First-principles data

- 4H-silicon carbide, point defect Co<sub>Si</sub>, 4H polytype, charge 0, spin 1/2, on the hexagonal site of Si, about Cs symmetry, nucleus: C with 3 Si at 1.87 to 1.89 Å and 1 Co at 1.93 Å, 1.93 Å from the atom with the most spin, mean of 2 alike: DD-PBE0 on HSE06 geometries (remark: may be spin-contaminated) isotropic HFCC for ¹³C -17.5 MHz, dipolar part of the ¹³C hyperfine interaction, (A∥ − A<sub>iso</sub>)/2 -6.59 MHz, net spin within the atom's Voronoi cell -0.054 electrons